Simulation summary

5L WSe2 (AbA BaB AcA BaB AbA), stacking listed bottom to top, anions in uppercase by optB86b-vdW (remark: not checked against measurements) → lattice constant (fixed at the lone layer's) 3.297 Å, interlayer binding energy (per interface) 25.13 meV/Å², electrostatic potential step (vacuum above minus below) 0.0 mV, out-of-plane 2D polarization (positive upward) 0.000 pC/m
4 ML MoS2 film with an AbA-CaC-AbA-BcB stacking pattern, stacking listed bottom to top, anions in uppercase by r²SCAN+rVV10 → lattice constant (fixed at the lone layer's) 3.171 Å, electrostatic potential step (vacuum above minus below) -55.8 mV, out-of-plane 2D polarization (positive upward) -0.494 pC/m
5-layer stack of BN in Ab Ca Ac Ca Ab stacking, stacking listed bottom to top, anions in uppercase by DFT (LDA) (remark: not checked against measurements) → lattice constant (fixed at the lone layer's) 2.489 Å, electrostatic potential step (vacuum above minus below) 0.0 mV, out-of-plane 2D polarization (positive upward) 0.000 pC/m
parallel-stacked bilayer WS2 along the AbA BcB → AbA CaC sliding path, with -1% biaxial strain applied, stacking notation starts at the bottom, capitals mark anions by DFT (LDA) (remark: not checked against measurements) → lattice constant (fixed at the lone layer's with this strain) 3.100 Å, change in the electrostatic potential step (vacuum above minus below) 150.2 mV, switchable 2D polarization (half the magnitude of the change in the vertical dipole per area) 0.665 pC/m, sliding barrier 16.85 meV per unit cell, sliding barrier per area 2.025 meV/Å², peak interlayer shear stress 581 MPa
1L α-In2Se3, under +2% biaxial strain, relaxed from a polar initial structure, fourfold-coordinated metal at the bottom and sixfold-coordinated metal on top by DFT (LDA) (remark: not checked against measurements) → lattice constant 4.064 Å, thickness between its outer atomic planes 6.59 Å, height of the middle anion above the metals' mean 0.442 Å, out-of-plane 2D polarization (positive upward) -10.92 pC/m, electrostatic potential step (vacuum above minus below) -1.233 V, mean in-plane 2D stress (positive if tensile) 1.85 N/m